First-principles data

r2SCAN with spin–orbit coupling run on Ga2SnSe4 (Cccm), electrons finished: thermopower at 600 K for a doping level of 1e+18 cm⁻³ = -622 μV K⁻¹, thermopower at 600 K for a doping level of 1e+19 cm⁻³ = -425 μV K⁻¹, thermopower at 600 K for a doping level of 1e+20 cm⁻³ = -238 μV K⁻¹, thermopower at 600 K for a doping level of 1e+21 cm⁻³ = -88 μV K⁻¹
r2SCAN+U run on Ba3 Fe2 O9 W1 (P6_3mc, hexagonal) finished: vibrational contribution to the free energy at 50 K = 56 meV atom⁻¹, vibrational contribution to the free energy at 100 K = 54 meV atom⁻¹, vibrational contribution to the free energy at 200 K = 41 meV atom⁻¹, vibrational contribution to the free energy at 298 K = 21 meV atom⁻¹, vibrational contribution to the free energy at 600 K = -81 meV atom⁻¹, vibrational contribution to the free energy at 1000 K = -272 meV atom⁻¹